Calculated properties

| formula | system | theory | remark | absolute ²H quadrupole coupling constant C_Q, averaged over 32 sites [MHz] | smallest ²H NMR quadrupolar coupling magnitude C_Q in a set of 32 sites [MHz] | largest absolute ²H quadrupole coupling constant C_Q among 32 sites [MHz] | ²H C_Q magnitude std. dev. (1σ, 32 sites) [MHz] | ²H NQCC magnitude abs(C_Q), averaged over the 12 sites where its O is bonded to 2 Ga [MHz] | ²H nuclear quadrupole coupling constant C_Q for H on O coordinated to 1 Ga and 1 Zn (mean absolute value, 10 sites) [MHz] |
|---|---|---|---|---|---|---|---|---|---|
| a-GaZnO (Ga:Zn = 2:1) | hydroxyl's H at interstitial H (charge +1) | DFT-r2SCAN | such values missed their lab check, which had only other elements; a learned potential made the glass; some sites include a lasting rearrangement of the glass | 0.225 | 0.106 | 0.292 | 0.049 | 0.199 | 0.247 |